{"compound": "monoclinic ZrNp₂Rb₃S₆", "space_group": "C2/m", "method": "r2SCAN+rVV10", "density of states at the Fermi energy including spin-orbit interaction [per eV per atom]": 0.31}
{"compound": "tetragonal Pt₁₂NbMg₃", "space_group": "P4/mmm", "method": "r2SCAN meta-GGA", "density of states at the Fermi energy including spin-orbit interaction [per eV per atom]": 0.72, "cohesive energy per atom with spin-orbit coupling (SOC) [eV per atom]": 5.23}
{"compound": "orthorhombic InAgHf₄", "space_group": "Cmmm", "method": "r2SCAN meta-GGA", "density of states at the Fermi energy including spin-orbit interaction [per eV per atom]": 0.69}
{"compound": "Sc2CBi", "space_group": "P63/mmc", "method": "r2SCAN meta-GGA", "density of states at the Fermi energy including spin-orbit interaction [per eV per atom]": 0.29}